| Formula | Space group | Theory | Remark | Result |
|---|---|---|---|---|
| Cs2GeF2Br4 | I4/mmm | DFT-r2SCAN | doubtful | direction-averaged hole mass mh (harmonic mean) 1.155 m0 |
| Cs₄Au₂Cu₂TeSe₂S | P1, No. 1 | DFT-r2SCAN | doubtful | direction-averaged hole mass mh (harmonic mean) 0.502 m0 |
| MgBe₃Cd₂Se₆ | P1, No. 1 | DFT-r2SCAN | - | direction-averaged hole mass mh (harmonic mean) 0.455 m0; mixing enthalpy with respect to Cc Be₂CdSe₃ and Cc Mg₂CdSe₃ 20.95 meV/atom |
| KI₂ | C2/m, No. 12 | DFT-PBEsol | doubtful | direction-averaged hole mass mh (harmonic mean) 2.131 m0 |